Calculated properties

Task: estimate the PBEsol ΔSCF on HSE06 geometries result for a Ga atom (bonded to 1 H at 1.54 Å and 3 N at 1.97 to 2.01 Å; bonded to the added H; 0.7 Å into the GaN from the interface) at an N vacancy with added 2 H (charge 0; spin moment 1 μB; 0.3 Å into the amorphous SiO2 from the interface) in a stack of SiO2 on GaN(1-100) (remark: atoms' shifts narrowly missed their lab check; one small model of the interface; atoms move off their sites; a lower structure may be missing).
Answer: initial-state part of the Ga 2p shift (relative to the mean line inside the GaN without the defect) -0.30 eV and final-state (screening) part of the Ga 2p shift (relative to the mean line inside the GaN without the defect) 0.13 eV